DFT results

1. Al3GaN4 (Pmc21), substitutional indium impurity at the aluminum site (site 1 of 3), sublattice concentration 1/12: LDA (remark: doubtful: it includes the strain energy of another functional's geometry) energy of substitution 3.7 eV
2. BaHg (Pm-3m), (110) surface, 14.4 Å film: PBEsol mean nearest-neighbour distance 3.454 Å, extent of the slab's atomic coordinates along the surface normal 11.66 Å, minimum atomic pair distance r_min 3.414 Å
3. L10 PtCo, (110)-oriented surface, 9.4 Å thin film: PBE magnetic moment 1.2 Bohr magnetons per atom
4. NiCoSi4 (P4/mmm), substitutional silver impurity at the nickel site, sublattice concentration 1/4: MACE-MPA-0 (machine-learned potential) energy of substitution 3.5 eV